First-principles data

Sr2InBiO2Te3 [Cm] by PBEsol -> ΔE_f -1.40 eV/atom
Pt3NiSe8 [R-3m] by r2SCAN+D3(BJ) -> ΔE_f -0.39 eV/atom
CuZrF₆ [P-3, No. 147] by SevenNet-0 (machine-learned potential) (remark: doubtful: it includes the strain energy of another functional's geometry) -> ΔE_f -2.70 eV/atom
Cu₄SnSb [P4mm, No. 99] by PBEsol -> ΔE_f -0.01 eV/atom
Ca₂YTe₃ [P-3m1, No. 164] by r2SCAN+D3(BJ)-ATM -> ΔE_f -1.81 eV/atom
NbIrCuAl [P4₂/mmc, No. 131] by PBEsol -> ΔE_f -0.34 eV/atom
RbLiMoO4 [P31c] by r2SCAN -> ΔE_f -2.35 eV/atom
L12 Fe₃Ga [Pm-3m, No. 221] by LDA -> ΔE_f -0.12 eV/atom
Co₄N₃ [I4/mmm, No. 139] by RPA@PBEsol (remark: doubtful: it includes the strain energy of another functional's geometry) -> ΔE_f 0.41 eV/atom
ZrSn₃Se₆Te₂ [P3m1, No. 156] by rev-vdW-DF2 -> ΔE_f -0.51 eV/atom
GaBSb₂ [R3m, No. 160] by optB86b-vdW (remark: doubtful: it includes the strain energy of another functional's geometry) -> ΔE_f 0.30 eV/atom
CaCd [Pnma] by rVV10 (remark: doubtful: it includes the strain energy of another functional's geometry) -> ΔE_f -0.33 eV/atom